Computed values

## Mg2In2La2PtLi (space group P1, No. 1)
DFT (r2SCAN) results
remark: doubtful: the cell and its end members may not have kept one structure
mixing energy relative to Mg4La2PtLi and In4La2PtLi in the Amm2 structure: -49.47 meV per atom